CdMgO4Zn2 [Cmmm], sheared by +0.75% between the [010] and [001] axes
functional: DFT-PBEsol
frequency of the lowest Γ-point optical mode (negative values denote imaginary frequencies): -77.91 cm^-1

InSc2Zn [P4/mmm]
functional: DFT-r2SCAN
frequency of the lowest Γ-point optical mode (negative values denote imaginary frequencies): 114.2 cm^-1

ScZrN [P-6m2]
functional: PET-MAD-S 1.6 (machine-learned potential)
frequency of the lowest Γ-point optical mode (negative values denote imaginary frequencies): 68.19 cm^-1

Rh2Sb2Sr [P3221]
functional: PET-MAD-S 1.6 (machine-learned potential)
frequency of the lowest Γ-point optical mode (negative values denote imaginary frequencies): 26.67 cm^-1

BiCaIO2 [I4mm]
functional: DFT-PBEsol
frequency of the lowest Γ-point optical mode (negative values denote imaginary frequencies): 50.81 cm^-1

Cd4MgS2Se3 [Imm2], -3% (001) biaxial strain
functional: DFT-r2SCAN
frequency of the lowest Γ-point optical mode (negative values denote imaginary frequencies): 32.87 cm^-1
orientationally averaged electronic relative permittivity ε_r,∞: 5.631
n_avg (long-wavelength limit, mean over directions): 2.373

D019 GeMn3, under uniaxial strain of -2.25% in the [0001] direction
functional: DFT-PBEsol
frequency of the lowest Γ-point optical mode (negative values denote imaginary frequencies): 127.5 cm^-1

Li2Zn [Cmcm]
functional: DFT-r2SCAN
frequency of the lowest Γ-point optical mode (negative values denote imaginary frequencies): 25.58 cm^-1

AsCu3Se2Te2 [C2], under uniaxial strain of +2% in the [001] direction
functional: DFT-PBEsol
frequency of the lowest Γ-point optical mode (negative values denote imaginary frequencies): 55.83 cm^-1

S4Te3Y4 [C2/m], sheared by +1.2% between the [100] and [010] axes
functional: DFT-r2SCAN
frequency of the lowest Γ-point optical mode (negative values denote imaginary frequencies): 14.22 cm^-1
orientationally averaged electronic relative permittivity ε_r,∞: 7.440
n_avg (long-wavelength limit, mean over directions): 2.728

PbGe5 [Imm2]
functional: DFT-r2SCAN
frequency of the lowest Γ-point optical mode (negative values denote imaginary frequencies): 47.70 cm^-1

Ge2S3Te [Pm]
functional: rVV10
frequency of the lowest Γ-point optical mode (negative values denote imaginary frequencies): 45.70 cm^-1

Ca2AuP [R3m]
functional: PET-OMAD-S (machine-learned potential)
frequency of the lowest Γ-point optical mode (negative values denote imaginary frequencies): 79.21 cm^-1
average lattice thermal conductivity at 300 K: 0.995 W/mK
phonon thermal conductivity perpendicular to the c-axis at 300 K: 1.031 W/mK
κ_L,c(300 K): 0.921 W/mK
orientation-averaged phonon thermal conductivity at 300 K for isotopically pure material: 0.996 W/mK

BaLaTe2 [R-3m]
functional: DFT-r2SCAN
frequency of the lowest Γ-point optical mode (negative values denote imaginary frequencies): 82.97 cm^-1

KMg4Sb3 [R-3m], +3% biaxial strain in the (0001) plane
functional: DFT-HSE06
frequency of the lowest Γ-point optical mode (negative values denote imaginary frequencies): 48.09 cm^-1

SSc4 [R-3m], at a pressure of 1 GPa
functional: DFT-PBEsol
frequency of the lowest Γ-point optical mode (negative values denote imaginary frequencies): 81.56 cm^-1